formula	space group	system	method	remark	result	experimental value
ScSb3Se6	P1	neutral Se-on-Sb antisite (site 2 of 3), 30-atom cell	optB86b-vdW	-	calculated gap between filled and empty levels 0.000 eV	-
Mo2VReTe8	Imm2	Mo(i)⁰ center, 24-atom cell	LDA	doubtful: the moment doesn't fit the electron count, so bands are partly filled on this k-mesh	calculated gap between filled and empty levels 0.000 eV	-
zincblende gallium phosphide	-	Se(Ga) center, 12.5% Se	r²SCAN	-	calculated gap between filled and empty levels 0.000 eV	-
Ga6PAs4Sb	Cm	neutral Ga interstitial, 36-atom cell	LDA	-	calculated gap between filled and empty levels 0.000 eV	-
CaV2O5	Pmmn	-	DD-RSH-CAM	-	calculated gap between filled and empty levels 4.931 eV; largest spin moment on one atom 0.823 μB	-
HgB2C8N8	P-3m1	V(B)⁰ center, 38-atom cell	HSE06+D3(BJ)	doubtful: the run may have ended in a false, metastable or unconverged electronic or spin state	calculated gap between filled and empty levels 1.879 eV	-
Pb4SnS4Se	C2	Sb substituting for Sn, 1 in 5	HSE06	-	calculated gap between filled and empty levels 0.000 eV	-
Sn4GeS4Se6	P3m1	Bi(Sn) center (site 2 of 4), 1 in 12	PBEsol+D3	-	calculated gap between filled and empty levels 0.000 eV	-
Mg2AgF5	Cmcm	V(F)⁰ center (site 1 of 3), 48-atom cell	GW (G0W0@r2SCAN)	-	calculated gap between filled and empty levels 2.637 eV	-
SnGeSi2O8	P2	Fe(Sn) center, 1 in 4	r²SCAN	-	calculated gap between filled and empty levels 0.858 eV	-
B₅N₃P₂	No. 44	Zn atom occupying a B lattice site (next to 4 N), substitution level 1/35	TM	-	calculated gap between filled and empty levels 0.000 eV	-
In6PAs3Sb2	P-4m2	Cd substituting for In (next to 4 As), 1 in 12	r²SCAN	-	calculated gap between filled and empty levels 0.000 eV	-
In3Ga3S2Se4	P3m1	-	rVV10	-	calculated gap between filled and empty levels 0.136 eV	-
TiSn3S4Se4	Pm	neutral S interstitial, 24-atom cell	LDA	-	calculated gap between filled and empty levels 0.000 eV	-
MgCd2HgTe4	I-4	P(Te) center, 1 in 16	HSE06	doubtful: a missing or small moment may come from starting with too little spin, or none	calculated gap between filled and empty levels 0.000 eV	-
NaAgF4	I4/mcm	O(i)⁰ center, 24-atom cell	DD-PBE0	-	calculated gap between filled and empty levels 4.755 eV	-
Ga6NP3As2	Pm	-	WC	-	calculated gap between filled and empty levels 0.000 eV	-
Cd4Hg3S6Se	Cm	-	PBEsol	-	calculated gap between filled and empty levels 0.124 eV	-
GaAl6P4As3	Imm2	As(Al)⁰ center (next to 1 As and 3 P), 28-atom cell	PBEsol	-	calculated gap between filled and empty levels 0.130 eV	-
kesterite-type CZTSe	-	-	PBEsol	doubtful: the k-points may have missed a band edge, or a crossing of bands	calculated gap between filled and empty levels 0.032 eV	-
SnSiGe2	P1	-	PBEsol	-	calculated gap between filled and empty levels 0.046 eV	-
Ge15Si	Fmm2	neutral Ge vacancy (site 3 of 5), 32-atom cell	SCAN	-	calculated gap between filled and empty levels 0.000 eV	-
SbTe	P-3m1	Sc substituting for Sb (site 1 of 3), 1 in 18	HSE06	-	calculated gap between filled and empty levels 0.154 eV	-
Cd5HgSSe5	R3	-	LDA	-	calculated gap between filled and empty levels 0.159 eV	-
Sc2TiO5	Cmc21	Hf(Sc) center (site 1 of 2), 1 in 12	DD-RSH-CAM	-	calculated gap between filled and empty levels 3.346 eV; net spin moment of the cell 1 μB; largest spin moment on one atom 0.751 μB	-
PbSnSeTe	Pmm2	neutral Se vacancy (next to 4 Pb and 2 Sn), 32-atom cell	HSE06	-	calculated gap between filled and empty levels 0.037 eV	-
InSe3	P1	Bi substituting for Se (site 6 of 6), 8.33% Bi	HSE06+D3(BJ)	-	calculated gap between filled and empty levels 0.000 eV	-
rocksalt lead selenide	Fm-3m	-	PBEsol	-	calculated gap between filled and empty levels 0.169 eV; calculated widest gap near the Fermi level 0.291 eV	band gap 0.27 eV (approximate)
In2BiSbTe4	P2/m	P(Te) center (next to 2 Bi, 3 In and 1 Sb), 1 in 16	r2SCAN+D3(BJ)	-	calculated gap between filled and empty levels 0.000 eV	-
Mg2PdO4	Imma	V(O)⁰ center (next to 3 Mg and 1 Pd), 56-atom cell	RS-DDH	-	calculated gap between filled and empty levels 1.516 eV	-
Nb2AsP	Pc	-	r²SCAN	doubtful	calculated gap between filled and empty levels 0.248 eV	-
NaMnO4	P21/c	neutral O vacancy (site 4 of 4), 24-atom cell	B3LYP	-	calculated gap between filled and empty levels 2.246 eV; net spin moment of the cell 2 μB; largest spin moment on one atom 0.791 μB	-